Computed values

EAM (force field) predicts that Ag₆PdMg in Fmmm has a volume of 17 Å³/atom. MACE-MPA-0 (machine-learned potential) predicts that Ni on the Pd site in Pd₃Pt₅ in R3̄m (1/12 substitution) has a substitution energy of -0.1 eV. r2SCAN+D3(BJ) predicts that Ga₃InTeS₃ in P3m1 has a lattice constant a of 3.781 Å and a lattice constant c of 16.09 Å. HSE06 predicts that a neutral missing O atom (4-fold site) in Ga₂O₃ in P6₃/mmc (40-atom supercell) has a mean outward shift of the defect site's first shell of neighbours of -0.142 Å and a largest shift of a host atom of 0.838 Å. HSE06 gives a neutral Zn self-interstitial in ZnZr₈N₄ in P1̄ (26-atom supercell) a density of states within about 0.4 eV of the Fermi level of 0.347 states/eV per atom. vdW-DF3-opt2 gives Zn₂La₃(110) surface in I4/mmm (7.9-Å-thick slab) (remark: doubtful) a density of states within about 0.2 eV of the Fermi level of 0.918 states/eV per atom. r2SCAN gives WScO₄(010) surface in Cmmm (13.9-Å-thick slab) a density of states within about 0.2 eV of the Fermi level of 0.420 states/eV per atom. HSE06+D3(BJ) gives a sheet of NbWMoSe6 in Cm (1 layer) (remark: doubtful: it includes the strain energy of another functional's geometry) a formation energy of -0.6 eV/atom. r2SCAN predicts that TiGeO₄(100) surface in I4̄m2 (7.4-Å-thick slab) has an electron affinity of 4.2 eV. HSE03+SOC gives a (112̄0) thin film of NiCaSi₂ (with a thickness of about 8 Å, orientation given in the ordered crystal's own axes) a work function of 4.0 eV. MS-PBEl predicts that Au₃Pd₅Rh in Imm2 (remark: doubtful: the run may have ended in a false, metastable or unconverged electronic or spin state) has a largest spin moment on one atom of 0.000 μB. PBEsol gives Ga₂ZnMgSr(100) surface in I4̄m2 (8.7-Å-thick slab) a work function of 3.6 eV. r2SCAN predicts that neutral Ar at an interstitial site in IrThSi₃ in I4mm (-2% biaxial strain in the (001) plane of the ordered structure, 25-atom supercell) has a density of states within about 0.4 eV of the Fermi level of 0.372 states/eV per atom. r2SCAN gives Hf₂Se(0001) surface in P6₃/mmc (12.2-Å-thick slab) a density of states within about 0.2 eV of the Fermi level of 1.269 states/eV per atom. HSE06 gives Be substituting for Al (site 1 of 2) in D022 TaAl3 in I4/mmm (1 in 27) a density of states within about 0.4 eV of the Fermi level of 0.158 states/eV per atom. PBEsol predicts that the (110) surface of Ti2Nb2CN3 in P4/mmm (6.5 Å film) has a surface energy of 1.6 J/m2. r2SCAN gives stannite HgCu₂GeTe₄(100) surface in I4̄2m (9.2-Å-thick slab) a surface energy of 0.5 J/m2. PBEsol gives CuScMg₂ in I4/mmm a bulk modulus of 57 GPa. rVV10 gives a sheet of Hf2VS4Se2 in C2/m (1 layer) a net magnetic moment of 0.1 μB/atom. PBEsol predicts that Mg on the Na site in InNaGe in F4̄3m (1/8 substitution) has a density of states within about 0.4 eV of the Fermi level of 0.177 states/eV per atom. LDA predicts that AgMg₂BaSi in Fmm2 has a theoretical band gap of 0.0 eV. HSE06+D3(BJ) predicts that a neutral missing S atom (site 4 of 7) in Mo₃TiS₇Se in Pm (24-atom supercell) has a density of states within about 0.4 eV of the Fermi level of 0.090 states/eV per atom. HSE06 gives InB₄Sb₅ in Imm2 a theoretical band gap of 0.0 eV. HSE06+D3(BJ) gives a free-standing 2D crystal of Te₂SeO₇ in Pmn2₁ (2-layer) a mean electron effective mass of 1.20 m_e.